Within HSE06 ΔSCF on r2SCAN+rVV10 geometries, a C atom (in C2H6Al; bonded to 3 H and Al; one of 2 alike) of the adsorbed product of the step O-H* + AlMe3 → O-AlMe2* + CH4 on (0001)-oriented crystalline SiO2 (α-quartz) with 9.7 geminal surface hydroxyls per nm² (surface coverage 0.70 nm⁻²) (remark: its lab check passed, but had no case like this; the product may have lower forms) is found to have a core-level C 1s binding energy (from the vacuum level of the adsorbate-free surface, calibrated to one measured line) of 288.64 eV.
Within PBEsol ΔSCF on r2SCAN+rVV10 geometries, a C atom (in C6H4N3; bonded to N and 2 C; one of 2 alike) of reacted benzotriazole (split into C6H4N3 (on Hf) and H (on O)) on clean m-HfO2(-111) (surface coverage 0.76 nm⁻²) (remark: its lab check passed, but had no case like this; other products may be lower) is found to have a core-level C 1s binding energy (from the vacuum level of the adsorbate-free surface, calibrated to one measured line) of 290.33 eV.